| Crystal | Space group | System | Method | Result |
|---|---|---|---|---|
| Hf$_{3}$ZrN | Pm$\bar{3}$m, cubic | - | DFT (r2SCAN) | cell length a 4.511 angstrom |
| Ag2Cu | P-3m1 | Li substituting for Ag (site 1 of 3), 1 in 24 | DFT (r2SCAN) | cell length a 2.824 angstrom; lattice constant c 20.05 angstrom; average of the 12 shortest interatomic distances from the doping site 2.854 angstrom; volume change per atom -0.572 % |
| Ti$_{5}$TaC$_{5}$ | P$\bar{1}$, triclinic | - | DFT (r2SCAN) | cell length a 4.349 angstrom; b-axis lattice constant 5.330 angstrom; lattice constant c 6.158 angstrom |
| NbTi$_{2}$Si$_{2}$C$_{5}$ | P3m1, trigonal | substitutional gallium impurity at the silicon site (site 1 of 2), 1 in 8 | DFT (r2SCAN) | cell length a 3.264 angstrom; lattice constant c 13.38 angstrom; average of the 4 shortest interatomic distances from the doping site 2.057 angstrom; volume change per atom 0.930 % |
| Ra$_{2}$TlTaO$_{6}$ | Fm$\bar{3}$m, cubic | - | DFT (r2SCAN) | cell length a 8.518 angstrom |
| rhombohedral LaNiO$_{3}$ | - | substitutional calcium impurity at the lanthanum site, 1 in 8 | DFT (r2SCAN) | cell length a 5.435 angstrom; lattice constant c 13.04 angstrom; average of the 9 shortest interatomic distances from the doping site 2.616 angstrom; volume change per atom -1.318 % |
| Y$_{2}$ZnAl$_{3}$ | Fmmm, orthorhombic | - | DFT (r2SCAN) | cell length a 7.195 angstrom; b-axis lattice constant 8.958 angstrom; lattice constant c 15.51 angstrom |
| VOF$_{2}$ | Pnn2, orthorhombic | - | DFT (r2SCAN) | cell length a 5.380 angstrom; b-axis lattice constant 7.380 angstrom; lattice constant c 5.180 angstrom |
| NbMoSSe$_{3}$ | Pmm2, orthorhombic | substitutional arsenic impurity at the sulfur site, 1 in 4 | r2SCAN+D3(BJ) | cell length a 3.370 angstrom; b-axis lattice constant 12.63 angstrom; lattice constant c 5.817 angstrom; average of the 3 shortest interatomic distances from the doping site 2.558 angstrom; volume change per atom 0.225 % |
| PtPdSi$_{2}$ | P2$_{1}$/m, monoclinic | substitutional aluminum impurity at the silicon site (site 1 of 2), under -2% of biaxial strain in the (100) plane (on the ordered crystal's own axes), 12.5% Al | DFT (PBEsol) | cell length a 5.672 angstrom; b-axis lattice constant 3.480 angstrom; lattice constant c 5.864 angstrom; average of the 8 shortest interatomic distances from the doping site 2.605 angstrom; volume change per atom 0.049 % |
| Ra$_{2}$ScPtO$_{6}$ | Fm$\bar{3}$m, cubic | substitutional sulfur impurity at the oxygen site, 1 in 24 | DFT (r2SCAN) | cell length a 8.341 angstrom; average of the 2 shortest interatomic distances from the doping site 2.290 angstrom; volume change per atom 2.943 % |
| GaAl$_{4}$N$_{2}$P$_{3}$ | Cm, monoclinic | - | DFT (PBEsol) | cell length a 6.164 angstrom; b-axis lattice constant 3.572 angstrom; lattice constant c 14.94 angstrom; mass density 3.044 g/cm^3; mean nearest-neighbour distance 2.091 angstrom; average distance from Ga to its 3 nearest neighbors 2.133 angstrom |
| Ti$_{2}$GeN | R$\bar{3}$m, rhombohedral | - | DFT (r2SCAN) | cell length a 3.032 angstrom; lattice constant c 19.52 angstrom; mass density 5.846 g/cm^3; mean nearest-neighbour distance 2.250 angstrom; closest atom–atom distance 2.083 angstrom |
| W$_{2}$Si | Fddd, orthorhombic | - | DFT (r2SCAN) | cell length a 4.861 angstrom; b-axis lattice constant 8.452 angstrom; lattice constant c 16.83 angstrom; mass density 15.21 g/cm^3; mean nearest-neighbour distance 2.504 angstrom; closest atom–atom distance 2.438 angstrom |
| Ca$_{2}$PdAu$_{3}$In$_{2}$ | P3m1, trigonal | - | DFT (r2SCAN) | cell length a 4.696 angstrom; lattice constant c 9.130 angstrom |
| Sc5Ru4Au | P4/mmm | - | DFT (r2SCAN) | cell length a 3.232 angstrom; lattice constant c 16.14 angstrom; mass density 8.133 g/cm^3; mean nearest-neighbour distance 2.750 angstrom; closest atom–atom distance 2.694 angstrom |